| compound | space group | theory | remark | formation energy [eV/atom] |
|---|---|---|---|---|
| CsBiO2 | R-3m, rhombohedral | PBE+D3(BJ) | - | -1.26 |
| CsTe2Se6 | R-3m, rhombohedral | GGA-PBEsol | - | -0.07 |
| ordered In0.125Al0.875P | R3m, rhombohedral | GGA-PBEsol | - | -0.52 |
| In2NP | P-6m2 | PET-OMat-S (machine-learned potential) | doubtful: it includes the strain energy of another functional's geometry | 0.69 |
| niobium diarsenide | Pa-3, cubic | GGA-PBE | - | 0.16 |
| YPt2PbP | P4/nmm, tetragonal | GGA-PBE | - | -0.61 |
| Ge2N2O | Cmc21, orthorhombic | vdW-DF | - | -0.46 |
| Sr2HfSnO6 | Fm-3m, cubic | revPBE | - | -2.63 |
| ordered HfGe0.5Si0.5O4 | I-4, tetragonal | LDA | doubtful: it includes the strain energy of another functional's geometry | -3.28 |
| Mg2AsI | P3m1, trigonal | PET-OMat-S (machine-learned potential) | - | -0.77 |
| tin tetrahydride | Cmcm, orthorhombic | r2SCAN+rVV10 | doubtful: it includes the strain energy of another functional's geometry | 0.21 |
| ordered CdSe0.5Te0.5 | R-3m, rhombohedral | r²SCAN | - | -0.51 |
| ordered Ga0.2Al0.8As | Imm2, orthorhombic | GGA-PBEsol | - | -0.41 |
| Ag3Zn2 | R-3m, rhombohedral | GGA-PBE | - | -0.01 |
| ordered Sn0.125Ge0.875 | Pmm2, orthorhombic | r2SCAN+SOC | doubtful: it includes the strain energy of another functional's geometry | 0.04 |
| B4N3As | P-6m2, hexagonal | MACE-MPA-0+D3(BJ) (machine-learned potential) | - | 0.13 |